Simulation summary

According to hybrid DFT (HSE06), the (100) InAlSe₂ surface in P-1 (4.9 Å film) has a calculated energy gap of 2.03 eV.
At the HSEsol level, Sc₂IrAl in P4/mmm shows a calculated energy gap of 0.00 eV.